- Mg3CdZn2S6 (space group #156): MACE-MPA-0+D3(BJ) (machine-learned potential) bulk modulus 65 GPa
- GeSi4C5 (space group I-4): GFN1-xTB (tight binding) bulk modulus 196 GPa
- rock-salt ZnSe: PET-OMat-S (machine-learned potential) bulk modulus 78 GPa; vs experimental value: ZnSe (zincblende, F-43m): bulk modulus = 62 GPa (ultrasonic)
- SnOS (space group #198): r2SCAN bulk modulus 115 GPa
- NaCl-type BaTe: r2SCAN bulk modulus 30 GPa; vs experimental value: bulk modulus = 35.8 GPa
- W (space group Im-3m): CHGNet 0.3.0 (machine-learned potential) bulk modulus 264 GPa; vs experimental value: bulk modulus = 323.2 GPa (bcc)
- cubic perovskite BaRuO3 (space group Pm-3m): CHGNet 0.3.0 (machine-learned potential) bulk modulus 179 GPa
- TaNb2CN2 (space group P-6m2): PBEsol bulk modulus 326 GPa
- cubic double perovskite Sr2MgMoO6: PBE bulk modulus 129 GPa
- LiCdPO4 (space group #82): PBE bulk modulus 58 GPa
- quartz (SiO2) (space group #154): r2SCAN bulk modulus 38 GPa; vs experimental value: bulk modulus = 36.6 GPa (quartz)
- rock-salt NiO: rVV10 (remark: not the ground state) bulk modulus 172 GPa; vs experimental value: bulk modulus = 205 GPa (bunsenite, single crystal, 298 K, adiabatic)